α-cristobalite SiO2(101) at a single-silanol coverage of 4.9 groups/nm², etch step (*O)2SiF2 + MeOH(g) → (*O)SiF2(OCH3) + *OH (MeOH breaking the Si-O back bond; once the site has reacted with 1 HF), 1.63 nm² cell by r²SCAN+rVV10 → change in outward dipole moment per cell from the initial surface to the adsorbed products 0.31 e Å
surface reaction CHNH2_ads → CNH2_ads + H_ads on single-crystal Co(0001) by harmonic transition-state theory on rev-vdW-DF2 (remark: this method missed its lab check on barriers; the program warned about an electronic state) → log10 of the rate constant of the forward reaction in s⁻¹ at 200 °C 13.0, log10 of the rate constant of the forward reaction in s⁻¹ at 300 °C 13.1, log10 of the rate constant of the forward reaction in s⁻¹ at 400 °C 13.1, log10 of the site-normalized backward rate constant in s⁻¹ at unit coverages, 300 °C 6.0
Si adatom on Ru(10-11) by r²SCAN+rVV10//rev-vdW-DF2 (remark: the same calculation in rev-vdW-DF2 missed its lab check) → E_form using SiH4 gas and H2 gas as references -2.22 eV
a free-standing (100) film of 6 cation layers cut from antipolar orthorhombic (Pbca) HfO2, indexed on a 10.0 × 5.2 × 5.0 Å cell, with 1 × (O replaced by NH) on each face per 26 Å² cell by LDA on r²SCAN+rVV10 geometries (remark: not checked against measurements) → surface formation energy (mean of both faces, relative to the crystal and free NH3 and H2O at 0 K) 2.97 J/m^2, formation energy relative to bulk monoclinic P21/c and gas-phase NH3 and H2O at 0 K 840.9 meV per cation, energy of the uncleaved crystal above the bulk monoclinic phase (space group P21/c) 28.9 meV per cation, formation energy per NH replacing one O of the pristine slab, using NH3 and producing H2O (negative if favorable) 1.314 eV
(210) slab in vacuum with 16 cation layers cleaved from bulk rock-salt MgO (space group Fm-3m), 2×1 cell, with 2 H2O taken up on each face per 39 Å² cell by r²SCAN+rVV10 (remark: not checked against measurements) → average bond length of 5-fold coordinated surface O 2.06 angstrom, mean Bader charge of 5-coordinate oxygen at the surface -1.65 e, mean cation–OH bond distance for 2-fold coordinated OH at the surface 2.02 angstrom, ⟨q_Bader⟩ of μ_2-OH at the surface -0.84 e, mean cation–OH bond distance for 4-fold coordinated OH at the surface 2.10 angstrom, ⟨q_Bader⟩ of μ_4-OH at the surface -0.87 e
orthorhombic (Pca2_1) Hf0.5Zr0.5O2(001) ferroelectric capacitor with Mo(110) electrodes at zero bias, 8 cation planes thick, ordered alloy, bcc Mo strained to fit the film, abrupt single-domain model, polarization counted from cubic fluorite by LDA on r²SCAN+rVV10 geometries (remark: the same calculation in HSE06 missed its lab check) → electron injection barrier at the electrode from which the polarization points away 1.32 eV, electron Schottky barrier height with polarization pointing toward the interface 1.12 eV, p-type SBH (polarization away from the interface) 2.66 eV, E_F − E_V at the interface that the polarisation points towards 2.87 eV
gas-phase dissociative ionization e⁻ + MoO2(acac)2 → MoO2(acac) + acac⁺ (rearranged) + 2 e⁻, acac: acetylacetonato by ωB97M-V//ωB97X-D3(BJ) (remark: not checked against measurements) → 0 K thermochemical limit for the reaction 11.34 eV
zinc–molybdenum neutral-atom pair in isolation, lowest electronic state found, spin-unrestricted by scalar-relativistic r²SCAN → net number of unpaired electrons at 0.7 Å 2, net number of unpaired electrons at 0.8 Å 2, net number of unpaired electrons at 0.9 Å 2, net number of unpaired electrons at 1 Å 2, net number of unpaired electrons at 1.1 Å 2, net number of unpaired electrons at 1.2 Å 2
amorphous In-Ga-Zn oxide (In:Ga:Zn = 2:2:1), O atom (bonded to 3 In and 1 Zn at 1.96 to 2.36 Å), defect-free, quenched sample 7 by HSE06 on r²SCAN geometries (remark: such values missed their lab check; a learned potential made the glass) → ¹⁷O quadrupole coupling constant (C_Q) -3.38 MHz
Ge, V_Ge-P_Ge associate, at the measured lattice, charge -1, atom: P with 3 Ge at 2.38 Å, part of the defect by PBEsol ΔSCF on r²SCAN geometries (remark: such values missed their lab check, which had only other elements; the ground state's spin is unsure; one k-point can split like atoms by about 0.3 eV; less sure, as charge may have moved towards the hole) → P 2p binding energy minus that of phosphorus substituting for germanium in charge state +1 -1.17 eV
thermal ALD of Mo on Mo(110) from MoI4, then chd, doses: 10 Pa for 2 s then 100 Pa for 10 s, with 5 s purges, chd: 1,3-cyclohexadiene by a mean-field microkinetic model on rev-vdW-DF2 (worse than guessing on published processes) (remark: this model missed its lab check; no growth of Mo; that may be false, as this functional puts deposition too far uphill) → net GPC (Mo, 100 °C) 0.00 atoms/nm², net GPC (Mo, 200 °C) 0.022 atoms/nm²
OH-covered a-InGaZnO4 with 6.9 OH nm⁻², reaction O-Sn(OMe)3* + H2O → O-Sn(OH)(OMe)2* + MeOH (co-reactant's ligand exchange; following O-H* + Sn(OMe)4 → O-Sn(OMe)3* + MeOH; the grafted Sn is bonded to one O and one OH of the surface), 1.16 nm² cell by HSE06-D3(BJ)//r²SCAN+rVV10 (remark: r2SCAN+rVV10 missed its lab check on barriers; a higher saddle may lie on the way; one patch of a glass that a learned potential made; the barrier may be largely the molecule's release from another site) → E_a (relative to the adsorbed state) 1.01 eV, ΔE‡ measured from the infinitely separated reactants 0.02 eV, reverse reaction barrier relative to the adsorbed product state 0.70 eV, overall energy barrier including desorption (largest rise from any state to a later one) 1.20 eV
gaseous P(OMe), name: methoxophosphorus by binary-encounter-Bethe (BEB) theory on Hartree-Fock orbitals with an ωB97M-V threshold (remark: not checked against measurements) → maximum total electron ionization cross section σ_max 7.60 Å², energy of the electron-impact ionisation cross-section maximum 74 eV
β-Si3N4(0001) with 6.0 NH2 and 6.0 NH per nm², reaction N-SiH2(NEt2)* + N → N-SiH2(NEtCHMe)* + NH (hydrogen abstraction by a radical; following N-H* + SiH2(NEt2)2 → N-SiH2(NEt2)* + HNEt2; the grafted Si is bonded to one NH of the surface), 1.50 nm² cell by r²SCAN+rVV10 → vacuum-referenced highest occupied level of the reacted slab once any volatile product has desorbed -3.14 eV, energy of the slab's lowest unoccupied state relative to the vacuum level after reaction and removal of any gas-phase product -0.93 eV, change in outward dipole moment per cell from the pre-reaction to the post-reaction surface (any gaseous product removed) -0.15 e Å
the gas-phase ion-pair formation e⁻ + GeCl(NMe2) → Ge(NMe2)⁺ + Cl⁻ + e⁻ by B2GP-PLYP-D3(BJ)//ωB97X-D3(BJ) (remark: not checked against measurements) → 0 K thermochemical limit for the reaction 7.06 eV
pristine iridium (111) substrate, C atom (bonded to 3 H and C; C-C 1.53 Å) of intact adsorbed AlEt3, coverage 0.98 per nm² by r²SCAN ΔSCF on r²SCAN+rVV10 geometries (remark: not checked against measurements; partly dissociated, with a bond stretched by over 18%) → core-level C 1s binding-energy shift (relative to C bonded to 3 H and C in gaseous AlEt3, after adding the adsorbate-free surface's work function) -0.74 eV, initial-state part of the C 1s shift (relative to C bonded to 3 H and C in gaseous AlEt3, after adding the adsorbate-free surface's work function) 1.01 eV, final-state (screening) part of the C 1s shift (relative to C bonded to 3 H and C in gaseous AlEt3, after adding the adsorbate-free surface's work function) -1.75 eV